According to r2SCAN, Rh$_5$Hf$_3$ in Pbam has a magnetic moment of 0.00 μB per atom.